{"compound": "NiZr4S8", "space_group": "F-43m", "method": "r2SCAN", "density [g/cm³]": 4.07, "cohesive energy [eV/atom]": 5.56, "states at Fermi level [per eV per atom]": 0.305}
{"compound": "Ca6GaSiN2", "space_group": "P4/mmm", "method": "r2SCAN", "density [g/cm³]": 2.72, "cohesive energy [eV/atom]": 3.71, "states at Fermi level [per eV per atom]": 0.17}
{"compound": "Cs2SrCeCl6", "space_group": "R-3m", "method": "r2SCAN", "density [g/cm³]": 3.17, "energy above competing phases [meV/atom]": 81, "cohesive energy [eV/atom]": 3.93, "states at Fermi level [per eV per atom]": 0.81}
{"compound": "LuAg2Si2", "space_group": "I4/mmm", "method": "r2SCAN", "density [g/cm³]": 8.30, "energy above competing phases [meV/atom]": 40, "cohesive energy [eV/atom]": 4.20, "states at Fermi level [per eV per atom]": 0.18}
{"compound": "Cs3LiPb4", "space_group": "P-4m2", "method": "PBE", "density [g/cm³]": 5.28, "energy above competing phases [meV/atom]": 36, "cohesive energy [eV/atom]": 2.18, "states at Fermi level [per eV per atom]": 0.02}
{"compound": "Rb2MnBr6", "space_group": "Fm-3m", "method": "r2SCAN+rVV10", "density [g/cm³]": 4.31, "energy above competing phases [meV/atom]": -38, "cohesive energy [eV/atom]": 2.95}
{"compound": "Y2Co2IrB6", "space_group": "Cmmm", "method": "r2SCAN", "density [g/cm³]": 7.72, "energy above competing phases [meV/atom]": 28, "cohesive energy [eV/atom]": 6.24, "states at Fermi level [per eV per atom]": 0.38}
{"compound": "VI2", "space_group": "Pbcn", "experimental value": "VI2 (P-3m1): density = 5 g/cm³ (273 K), cohesive energy = 3.4 eV per atom (heats of formation)", "method": "r2SCAN+rVV10", "density [g/cm³]": 5.47, "cohesive energy [eV/atom]": 3.38}
{"compound": "CaYNiSi2", "space_group": "Cmcm", "method": "r2SCAN", "density [g/cm³]": 3.97, "cohesive energy [eV/atom]": 4.72, "states at Fermi level [per eV per atom]": 0.39}
{"compound": "Ba2CoTaO6", "space_group": "I4/mmm", "method": "r2SCAN", "density [g/cm³]": 7.60, "cohesive energy [eV/atom]": 6.15}
{"compound": "TlCu3S2", "space_group": "C2/m", "method": "r2SCAN", "density [g/cm³]": 7.07, "energy above competing phases [meV/atom]": 2, "cohesive energy [eV/atom]": 3.57}
{"compound": "PbIBr", "space_group": "Pnma", "method": "PBE", "density [g/cm³]": 4.94, "energy above competing phases [meV/atom]": 1, "cohesive energy [eV/atom]": 2.68}